Simulation summary

an O vacancy with added Cl near the interface of SiO2 on Si3N4, 0.2 Å into the amorphous Si3N4 from interface 1 | r2SCAN (remark: one site in one model; not checked against measurements) | energy gain on capture of a free Cl atom (positive if bound) without change of the charge state 0 1.64 eV | detachment energy of chlorine as a free atom when the Fermi level lies at the valence band edge of amorphous Si$_{3}$N$_{4}$ 3.37 eV
CH$_{3}$ adsorbed on CH$_{2}$CHCHCH$_{2}$-precovered Ru(0001) with 2.0 CH$_{2}$CHCHCH$_{2}$ per nm², A = 1.02 nm² | rev-vdW-DF2 | d$_{min}$(C–Ru), adsorbate C to surface Ru 2.25 Å | r(C–H) within the adsorbate 1.12 Å
non-crystalline InGaZnO$_{4}$, O atom (neighbours Ga at 1.83 Å (which has 4 O), Zn at 2.01 Å (4 O), In at 2.11 Å (4 O); 2.61 Å from the defect) at an O vacancy holding one H (charge -1; as H on metal; the missing O was bonded to 1 In, 1 Ga and 1 Zn; nearest metals Ga at 1.7 Å, Zn at 1.7 Å, In at 2.4 Å, Ga at 2.6 Å and In at 2.9 Å) | LAK ΔSCF on r2SCAN geometries (remark: not checked against measurements; a learned potential made the glass; it may ionize in a larger cell; metals trap two of the electrons, and in HSE06 such forms are almost never as stable as charge +1; without the cell's charged background, about 0.2 eV higher per unit of positive charge) | O 1s chemical shift in binding energy, referenced to the average of all O sites in the defect-free film 0.11 eV
a-Ga-Zn-O (cation ratio Ga:Zn = 2:1), O atom (of a hydroxyl; neighbours Zn at 1.85 Å (which has 4 O), Zn at 1.95 Å (3 O); H at 0.988 Å; 0.99 Å from the defect) at interstitial H (charge -1; as a hydroxyl; nearest metals Zn at 2.3 Å, Ga at 2.4 Å, Ga at 2.5 Å, Zn at 2.6 Å and Ga at 3.3 Å) | r2SCAN (remark: not checked against measurements; a learned potential made the glass; it may ionize in a larger cell; metals trap two of the electrons; without the cell's charged background, about 0.2 eV higher per unit of positive charge; with the core hole its sign may differ) | initial-state ΔBE(O 1s) vs. the O mean in the defect-free film -0.48 eV | initial-state O 1s core-level shift (CLS) from the same atom's binding energy in the pristine structure -0.85 eV
near-interfacial oxygen vacancy in the Si$_{2}$N$_{2}$O/Si(001) system, d = 0.3 Å from interface 1 into a-Si$_{2}$N$_{2}$O, local coordination 2 × Si | TASK (remark: one site in one model; one charge is only metastable; includes a wider rearrangement of the stack; not converged with the cell's size; the same calculation in HSE06 missed its lab check) | trap energy E$_{T}$ − E$_{V}$ for the +2/0 transition, referenced to the Si valence band -0.11 eV
the gas-phase reaction PtF6 → PtF5 + F | a collision-limit estimate on CCSD(T)//PBE0-D3(BJ) with Lindemann falloff (remark: not checked against measurements; spin-orbit coupling is treated only roughly) | log10 of the upper-bound rate coefficient in s⁻¹ (300 °C, 100 Pa N$_{2}$ buffer gas) -0.2
alpha-quartz SiO2 [P3221], Ga on Si's site next to Zr on Si's site, charge 0, spin 1/2, about C1 symmetry, nucleus: Zr with 4 O at 1.90 to 2.05 Å, part of the defect, 2.05 Å from the atom with the most spin | HSE06 (remark: HSE06, which gave the structure, may spread the hole too far; the isotropic part is numerically unsure by about 3 MHz; the isotropic part lacks core polarization) | a$_{iso}$(⁹¹Zr) 16.3 MHz
bare monoclinic HfO2(-111), one impact of a neutral 25 eV Ar atom, incident at 55° from the normal, on a line that passes 1.80 Å from Hf 1.2 Å below the top and 1.58 Å from O 0.4 Å below the top, slab at 0 K, depths below the host's highest atom, negative above it | r2SCAN molecular dynamics (remark: one trajectory, not a mean) | projectile kinetic energy at 36.8 fs 20.34 eV | projectile kinetic energy at 43.3 fs 19.16 eV | projectile kinetic energy at 63.8 fs 10.06 eV | projectile kinetic energy at 89.1 fs 6.41 eV | projectile kinetic energy at 112.7 fs 6.58 eV | projectile kinetic energy at 147 fs 6.48 eV
aluminium nitride, substitutional Ca on the Al site neighboring substitutional Zn on the Al site, q = 0, S = 1, approximate C1 symmetry | PBEsol on HSE06 geometries | N↑ − N↓ summed over all Al atoms 0.03 electrons | N↑ − N↓ summed over all Ca atoms 0.07 electrons | N↑ − N↓ summed over all N atoms 1.84 electrons | N↑ − N↓ summed over all Zn atoms 0.06 electrons
amorphous In-Ga-Zn oxide (In:Ga:Zn = 3:2:1), In atom (bonded to 6 O; 3.89 Å from the defect) at interstitial H (charge +1; as a hydroxyl; nearest metals Ga at 2.4 Å, In at 2.5 Å, In at 2.8 Å, In at 2.9 Å and In at 3.0 Å) | r2SCAN (remark: not checked against measurements; a learned potential made the glass; without the cell's charged background, about 0.2 eV higher per unit of positive charge; with the core hole its sign may differ) | initial-state ΔBE(In 1s) vs. the In mean in the defect-free film 0.12 eV | initial-state In 1s core-level shift (CLS) from the same atom's binding energy in the pristine structure 0.05 eV
gas-phase proton-transfer reaction Hf(CH$_{3}$O)$_{2}$(NH$_{2}$)$_{2}$ + NH$_{3}$ → Hf(CH$_{3}$O)(NH$_{2}$)$_{3}$ + CH$_{3}$OH | ωB97X-D3(BJ) | r(Hf–N) for the bond formed in the first product 2.05 Å | Hf-N Mayer BO (bond formed, product 1) 1.07 | Hirshfeld atomic charge of hafnium in product 1 0.80 e | H-O distance (new bond, second product) 0.96 Å | Mayer bond order of the new H-O bond in the second product 0.98
gallium mononitride, substitutional Ca on the Ga site neighboring substitutional Mg on the Ga site, ground-state configuration in each charge state | HSE06 (remark: not checked against measurements) | lowest principal value of the elastic dipole tensor for q = -1, E$_{F}$ = E$_{VBM}$ (positive = expansive) 14.4 eV | elastic dipole P$_{mid}$ (intermediate eigenvalue, positive for outward expansion of the crystal), charge -1, E$_{F}$ = VBM 18.7 eV | largest principal value of the elastic dipole tensor in charge state -1 with the Fermi level at the VBM (positive for lattice expansion) 18.7 eV